DFT results

According to MACE-MPA-0 (machine-learned potential), CrMn₃Ni₂ (Amm2, no. 38) (remark: doubtful: the cell and its end members may not have kept one structure) has an energy of mixing from CrNi5 and CrMn5 in the Amm2 structure of 0.461 meV/atom.